Simulation summary

Q: What does r2SCAN+U+rVV10 give for triclinic C8H16Mn3N6O16 in No. 2?
A: The ΔEf is -0.97 eV per atom.

Task: estimate the r2SCAN result for BaMnIrAs2 in I-4m2.
Answer: ΔEf -0.80 eV per atom

Task: estimate the r2SCAN result for monoclinic Ba2Au6InAl in No. 12.
Answer: ΔEf -0.60 eV per atom

Task: estimate the r2SCAN+rVV10 result for orthorhombic Rb7H5Cl in No. 63.
Answer: ΔEf -0.49 eV per atom

Task: estimate the r2SCAN result for PbUHfO6 in P-31c.
Answer: ΔEf -2.97 eV per atom

Task: estimate the r2SCAN result for trigonal potassium yttrium double sulfate in No. 147.
Answer: ΔEf -2.25 eV per atom

Task: estimate the r2SCAN result for Cs(H2SeO3)(HSeO3) in P1.
Answer: ΔEf -1.10 eV per atom

Q: What does r2SCAN give for orthorhombic La2MgZn5 in No. 63?
A: The ΔEf is -0.28 eV per atom.

Q: What does r2SCAN give for tetragonal Zr5Cr in No. 123?
A: The ΔEf is 0.10 eV per atom.

Q: What does r2SCAN+rVV10 give for triclinic Cs2Tl2HgSe4 in No. 2?
A: The ΔEf is -0.73 eV per atom.

Task: estimate the r2SCAN result for monoclinic Ba6In2P in No. 14.
Answer: ΔEf -0.58 eV per atom

Task: estimate the r2SCAN result for BaSrF2 in R-3m.
Answer: ΔEf -3.10 eV per atom

Q: What does r2SCAN+rVV10 give for triclinic CuGaICl3 in No. 1?
A: The ΔEf is -0.97 eV per atom.

Task: estimate the r2SCAN result for monoclinic CaLa3Ru in No. 8.
Answer: ΔEf -0.18 eV per atom

Q: What does r2SCAN give for tetragonal Sc3Au2In in No. 123?
A: The ΔEf is -0.75 eV per atom.

Task: estimate the r2SCAN+rVV10 result for K2Pu2I2Cl5 in I4/mmm.
Answer: ΔEf -2.11 eV per atom